## CdI2-type SiS₂
HSE06 results
computed electronic band gap: 2.22 eV

## MoBr₂Cl₂ (space group C2/m, No. 12)
r²SCAN+U+rVV10 results
computed electronic band gap: 0.77 eV

## RaSiN₂ (space group Cmce, No. 64)
HSE06 results
computed electronic band gap: 3.81 eV

## SrEu2Ti2O7 (space group I4/mmm)
r2SCAN results
computed electronic band gap: 0.11 eV

## Ce3Nd5N8 (space group R-3m)
HSE06 results
remark: 4f levels left out
computed electronic band gap: 0.00 eV

## AuAlSe₂ (gold aluminum selenide) (space group P2₁/m, No. 11)
HSE06 results
computed electronic band gap: 0.00 eV

## CrRhO4 (space group P21/c)
r²SCAN+U results
computed electronic band gap: 0.00 eV

## EuI₃ (europium iodide) (space group Cmcm, No. 63)
HSE06 results
computed electronic band gap: 0.00 eV